Computed values

Crystal	Symmetry	lab value	Theory	Result
aluminum antimonate (AlSbO$_{4}$)	Cmmm	-	DD-RSH-CAM with spin-orbit coupling	computed VBM–CBM gap 5.58 eV
Ba$_{2}$Mn$_{2}$SbAsF$_{2}$	P4mm	-	r²SCAN	electron effective mass 2.42 mₑ
Rb$_{2}$SeCl$_{4}$	P4/mmm	-	r²SCAN+rVV10	heavier-carrier mean m* 2.73 mₑ; heavier-to-lighter carrier mean effective mass ratio 3.36
β-tin(II) sulfide	Cmcm	SnS (orthorhombic, Pnma): hole mass = 0.95 m_e (density-of-states)	r²SCAN+rVV10, averaged at 300 K	mean hole effective mass m$_{h}$* 0.13 mₑ
Sr2Ni5Ge3	R-3m	-	r²SCAN+rVV10	net magnetization 0.00 μB per atom
CsAu$_{3}$Se$_{2}$	P$\bar{3}$m1	-	r²SCAN	high-frequency dielectric constant ε$_{∞}$ 6.07
LuCuCd$_{2}$Se$_{4}$	R3m	-	perturbation theory (r²SCAN)	ion-clamped dielectric constant passed to AMSET 7.5
Sc$_{5}$Re$_{2}$C$_{7}$	Cmmm	-	r²SCAN+rVV10	transport spin polarization (negative if minority spins dominate) 0.0 %; root-mean-square Fermi speed ⟨v_F²⟩^(1/2) 4.73 10⁵ m/s; lowest plasma frequency ω$_{p}$ along any direction 1.16 eV; ρλ figure of merit 28.2 10⁻¹⁶ Ω m²; resistivity times electron mean free path along the axis where the product is smallest 16.9 10⁻¹⁶ Ω m²; ρλ figure of merit along the least favorable axis 141.0 10⁻¹⁶ Ω m²